Calculated properties

## Mg2CuNiGe2 [Ibam], (010) surface, 12.3 Å film
r²SCAN+rVV10 results
specific surface energy: 1.1 J m⁻²

## In4CuPd5 [P4/mmm], (110) surface, 9.1 Å thin film
PET-MAD-S 1.6 (machine-learned potential) results
specific surface energy: 0.9 J m⁻²